Simulation summary

[MACE-MPA-0 (machine-learned potential)] Mo6AlGe in Pm-3 (remark: without LO-TO splitting): highest phonon wavenumber at q = 0 (without LO–TO splitting) = 334 cm-1
[PET-MAD-S 1.6 (machine-learned potential)] TiTa2Ru in I4/mmm (remark: without LO-TO splitting): highest phonon wavenumber at q = 0 (without LO–TO splitting) = 258 cm-1
[MACE-MPA-0 (machine-learned potential)] orthorhombic SrZn₂O₃ in No. 71 (remark: without LO-TO splitting): highest phonon wavenumber at q = 0 (without LO–TO splitting) = 515 cm-1
[MACE-MPA-0 (machine-learned potential)] orthorhombic Ti₃W₂Zn in No. 65 (remark: without LO-TO splitting): highest phonon wavenumber at q = 0 (without LO–TO splitting) = 191 cm-1